Within HSE06, neutral antisite Al on the Au sublattice in Zr3Au2Al in I4_1/amd (48-atom cell, chemical potentials of the pure elements) (remark: doubtful: it includes the strain energy of another functional's geometry) is found to have a defect formation energy of -0.24 eV.
RuIr4Co3 (110) in P4/mmm (5.6 Å thin film) was studied in PBEsol, where its work function equals 5.27 eV.
Within HSE06, CaPtPdIn (110) in F-43m (7.1 Å thin film) is found to have a density of states within about 0.2 eV of the Fermi level of 0.323 states/eV per atom.
A Pt-on-Cu substitution in L12 PdCu3 in Pm-3m (sublattice concentration 1/24) was studied in HSE06, where its density of states within about 0.4 eV of the Fermi level equals 0.267 states/eV per atom.
Within r²SCAN, Rb3Tl2AgO2S in P-4m2 is found to have a density of 5.113 g/cm³, a mean distance to the nearest neighbour of 2.571 Å, a lattice constant a of 5.353 Å, a lattice constant c of 9.488 Å, a mean distance from Rb to its 2 nearest neighbours of 2.716 Å and a mean distance from Tl to its 2 nearest neighbours of 2.709 Å.
A neutral Se vacancy (site 1 of 5) in NbW3S3Se5 in Pm (calculated in a cell of 24 atoms) was studied in vdW-DF2 (remark: doubtful: the average over energy may be far from the value at the Fermi level itself, and can even change the other way), where its density of states within about 0.4 eV of the Fermi level equals 0.177 states/eV per atom.
A Cl-on-S substitution (next to 5 Pb and 1 Sn) in Pb4SnS5 in C2/m (sublattice concentration 1/15) was studied in r²SCAN+rVV10 (remark: doubtful: it includes the strain energy of another functional's geometry), where its substitution energy equals -0.52 eV.
Within r²SCAN, Sc3Pt2In (101) in P4/mmm (12.6 Å thin film) is found to have a density of states within about 0.2 eV of the Fermi level of 0.543 states/eV per atom.
Y2Cu3InGa4 in C222 was studied in BEEF-vdW, where its density of states within about 0.4 eV of the Fermi level equals 0.377 states/eV per atom.
Within r²SCAN, Hf substituting for Sc (next to 7 Cu, 6 Sc and 1 Zn) in Sc6Cu5Zn in Cmmm (1 in 18) is found to have a density of states within about 0.4 eV of the Fermi level of 0.724 states/eV per atom.
Within r²SCAN+rVV10, Tl substituting for Rb in RbCu2I3 in Pnma (1 in 8) (remark: doubtful: it includes the strain energy of another functional's geometry) is found to have a substitution energy of 2.06 eV.
Hg2Zn3Se4Te in Imm2 was studied in r²SCAN (remark: doubtful: the gap is so narrow that the bands may be inverted), where its hole mass (harmonic mean over directions) equals 0.091 m_e.